Computed values

crystal  symmetry  case  method  result
PdCoO2 delafossite  -  -0.8% (10-10) biaxial strain  DFT-LDA  electronic density of states near the Fermi level (within about 0.2 eV) 0.181 states/eV per atom; avg. Fermi velocity vF 4.795 10⁵ m/s
Mg2 Nb2 Ti1  #139  at the lattice parameters of Mg2Hf2Ti  GGA-PBEsol  electronic density of states near the Fermi level (within about 0.2 eV) 1.343 states/eV per atom
N1 Ti2  #164  +3.6% [11-20]/[1-100] shear strain  HSE  electronic density of states near the Fermi level (within about 0.2 eV) 0.658 states/eV per atom; avg. Fermi velocity vF 3.203 10⁵ m/s; E_strained − E_unstrained 8.835 meV/atom; shearing stress 6.198 GPa
C1 Si3  #42  -  GGA-PBEsol  electronic density of states near the Fermi level (within about 0.2 eV) 0.266 states/eV per atom; avg. Fermi velocity vF 6.317 10⁵ m/s
PbHgSeTe  P3m1  on the lattice of CdHgSeTe  GGA-PBEsol  electronic density of states near the Fermi level (within about 0.2 eV) 0.164 states/eV per atom
KCo2As2  I4/mmm  -  SG4  electronic density of states near the Fermi level (within about 0.2 eV) 0.445 states/eV per atom
ZrZn2Ge  I4/mmm  -  r²SCAN  electronic density of states near the Fermi level (within about 0.2 eV) 0.432 states/eV per atom; avg. Fermi velocity vF 5.431 10⁵ m/s; intraband plasma frequency ωp (isotropic average) 5.072 eV; in-plane Drude plasma frequency 5.102 eV; c-axis Drude plasma frequency 5.012 eV; ρ × λ (directional average) 13.62 10⁻¹⁶ Ω m²
Cu2 Mg1 Rh1  #123  -  HISS  electronic density of states near the Fermi level (within about 0.2 eV) 0.283 states/eV per atom; avg. Fermi velocity vF 7.114 10⁵ m/s